First-principles data

crystal	space group	system	theory	magnetic moment [μB per atom]
wurtzite-stannite MnCu2SiS4	-	-	AM05+U	0.62
Cu2MoBr6	R-3, #148	biaxial ε∥ = +2.4%, (0001) plane	DFT (LDA)	0.22